First-principles data

We ran the RPA on a reaction (on r2SCAN's orbitals) on Mg3WN4 (Pmn21) (reaction: emptying_N2) and found that its mean energy to give off all its N2 by the RPA is 3.81 eV per molecule.